{"compound": "hydroxylated (101) face of α-cristobalite SiO2 with 4.9 OH nm⁻² present as single silanols", "system": "band of the O-H stretch of weakly hydrogen-bonded OH bonded to Si (one mode per cell) at the reacting site after the step O-SiMe3* + GaMe3 → O-GaMe2* + SiMe4 (earlier: SiMe3(NMe2) binds at O-H and loses NMe2 as HNMe2), in-plane cell area of 1.6 nm²", "method": "GGA-PBEsol", "remark": "not checked against measurements; the product may have lower forms", "integrated IR absorption intensity per cell, polarised along the surface normal [km/mol]": 9.5}